r²SCAN gives Mg3RhPd2Ga3 in P-62m a formation energy of -0.6 eV per atom.
HSE06 predicts that Tl₂YbP₄O₁₂ in I-4, no. 82 has a calculated band gap of 1.6 eV.
r2SCAN+rVV10 gives C2H7N4O5PZn in P21/c a nearest neighbours (N–H) of 1.01 Å, a nearest neighbours (C–O) of 1.24 Å, a nearest neighbours (C–N) of 1.32 Å, a nearest neighbours (P–O) of 1.51 Å and a nearest neighbours (Zn–O) of 1.91 Å.
r2SCAN+rVV10 predicts that RuSnSb₆ in C2/m, no. 12 has a mean Bader charge (Ru) of -0.46 e, a mean Bader charge (Sn) of 0.42 e and a mean Bader charge (Sb) of 0.01 e.